r2SCAN gives CdThF6 (C2/m) a calculated density of 7.49 g/cm³, a decomposition energy ΔEd (compound minus competing phases) of 6 meV atom⁻¹ and an atomization energy per atom of 5.24 eV atom⁻¹.